1. VCr2B6 (space group P6/mmm, hexagonal): r²SCAN Im ε_inter at ħω = 0.5 eV 58, Im ε_inter at ħω = 0.75 eV 59, Im ε_inter at ħω = 1 eV 52, Im ε_inter at ħω = 1.25 eV 31, Im ε_inter at ħω = 1.5 eV 29, Im ε_inter at ħω = 2 eV 22
2. YIr3Si7 (space group R-3c, rhombohedral): r²SCAN Im ε_inter at ħω = 3 eV 20, Im ε_inter at ħω = 5 eV 17
3. Sc4Rh2PdZn (space group R-3m, rhombohedral): r²SCAN Im ε_inter at ħω = 0.5 eV 101, Im ε_inter at ħω = 0.75 eV 43, Im ε_inter at ħω = 1 eV 21, Im ε_inter at ħω = 1.25 eV 11, Im ε_inter at ħω = 1.5 eV 9.0, Im ε_inter at ħω = 2 eV 9.2
4. one-dimensional long-period superstructure PdCu3 (space group P4/mmm, tetragonal): r²SCAN Im ε_inter at ħω = 3 eV 9.5, Im ε_inter at ħω = 5 eV 5.2
5. Pt2Mo-type MoNi2 (space group Immm): r²SCAN Im ε_inter at ħω = 0.5 eV 44, Im ε_inter at ħω = 0.75 eV 46, Im ε_inter at ħω = 1 eV 47, Im ε_inter at ħω = 1.25 eV 45, Im ε_inter at ħω = 1.5 eV 41, Im ε_inter at ħω = 2 eV 35
6. Ca2Cu2In (space group Immm): r²SCAN Im ε_inter at ħω = 3 eV 4.8, Im ε_inter at ħω = 5 eV 5.5
7. La2Pd3AlSn4 (space group P-4m2, tetragonal): r²SCAN Im ε_inter at ħω = 0.5 eV 48, Im ε_inter at ħω = 0.75 eV 22, Im ε_inter at ħω = 1 eV 19, Im ε_inter at ħω = 1.25 eV 19, Im ε_inter at ħω = 1.5 eV 19, Im ε_inter at ħω = 2 eV 20
8. CaYPdAu (space group Amm2): r²SCAN Im ε_inter at ħω = 0.5 eV 35, Im ε_inter at ħω = 0.75 eV 49, Im ε_inter at ħω = 1 eV 37, Im ε_inter at ħω = 1.25 eV 26, Im ε_inter at ħω = 1.5 eV 14, Im ε_inter at ħω = 2 eV 12